Computed values

With MS2, we obtain for STa (No. 187) a formation energy per atom of -0.70 eV atom⁻¹.